a-InGaZnO₄ obtained at a quenching rate of 270 K ps⁻¹, O atom (bonded to 2 In and 1 Ga; to 3 In and 1 Ga without the defect; 3.11 Å from the defect) at an O vacancy (charge 0; the missing O was bonded to 2 In and 1 Ga; nearest metals In at 1.7 Å, In at 1.8 Å, Ga at 2.4 Å, Ga at 3.5 Å and In at 3.7 Å) by HSE06 on r2SCAN geometries (remark: such values missed their lab check; a learned potential made the glass; includes a lasting rearrangement of the glass) => C_Q (e²qQ/h) of ¹⁷O 4.14 MHz